Calculated properties

- Pd2HfIn (space group No. 225): PBE0 atomic volume 18 Å³ per atom